Computed values

| Crystal | Space group | System | Theory | Lowest zone-centre optic mode frequency (negative when imaginary) [cm⁻¹] |
|---|---|---|---|---|
| Au$_{2}$STe | Cmc2$_{1}$ | - | PET-OMAD-S (machine-learned potential) | 27.25 |
| CsRbTe2 | Pmc21 | -1% biaxial strain in the (001) plane | PBEsol | 21.73 |